DFT results

Compound, Space group, System, Functional, Remark, Work function [eV], experiment
Zr4TaS10, C2/m, "sheet, 1 layer", r2SCAN meta-GGA, -, 5.3, -
Hf2ZrIrN, Cmcm, "(110) surface, 12.4 Å film", r2SCAN meta-GGA, -, 3.5, -
MnAu2Ag, I-4m2, "(100) surface, 4.0 Å film", PBEsol+SOC, -, 4.7, -
ZrTi3N2, Amm2, "(010) surface, 13.9 Å film", r²SCAN+SOC, -, 3.6, -
V3Mo, Cmcm, "(110) surface, 4.9 Å film", r2SCAN meta-GGA, -, 3.9, -
Pt3Sn, No. 194, "(0001) surface plane, 4.6 Å thin film", DFT (PBEsol), -, 5.1, -
La2O, P4/mmm, "(110) surface, 5.1 Å film", BEEF-vdW, -, 2.6, -
Nb3B2, No. 127, "(101) surface plane, 7.2 Å thin film", r²SCAN+SOC, -, 3.7, Nb3B2 (P4/mbm): work function = 3.37 eV (298 K)
Ta2WMo6, No. 12, "(110) surface plane, 8.4 Å thin film", r²SCAN+SOC, -, 4.0, -
HfAu5, No. 65, "(010) surface plane, 12.0 Å thin film", MS-PBEl, -, 4.9, -
Hf3Nb2C3N2, No. 139, "(001) surface plane, 11.3 Å thin film", HSE06 hybrid DFT, -, 3.5, -
Ag3Sn, No. 44, "(100) surface plane, 6.3 Å thin film", DFT-LDA, -, 4.2, -
ordered InP0.5Sb0.5, No. 38, "(110) surface plane, 3.6 Å thin film", r2SCAN meta-GGA, -, 4.6, -
V3C, Pmmn, "(100) surface, 10.4 Å film", HISS, -, 4.6, -
MnAl6Si2, P-62m, "(10-10) surface, 17.7 Å film", HSE12s, doubtful, 3.6, -
TiCoAl2, No. 166, "(11-20) surface plane, 8.3 Å thin film", DFT (PBEsol), -, 3.8, -
NbRu5, No. 65, "(100) surface plane, 5.7 Å thin film", optB86b-vdW, -, 4.9, -
Ni2HfSi, No. 51, "(001) surface plane, 12.1 Å thin film", r2SCAN meta-GGA, -, 4.0, -
W2MoVO8, Cmmm, "(010) surface, 6.8 Å film", r2SCAN meta-GGA, doubtful, 5.6, -
RhPdO2 delafossite, -, "(10-10) surface plane, 5.2 Å thin film", DFT (PBEsol), -, 5.1, -
ordered TaW0.8Mo0.2, No. 123, "(110) surface plane, 9.1 Å thin film", r2SCAN meta-GGA, -, 4.8, -
TaNbGe, Pnma, "(001) surface, 12.7 Å film", DFT (PBEsol), -, 4.4, -
Ti2MoSb, P4/mmm, "(110) surface, 7.2 Å film", optB88-vdW, -, 4.6, -
TaCrAlC, No. 186, "(10-10) surface plane, 12.9 Å thin film", HSE06 hybrid DFT, -, 4.3, -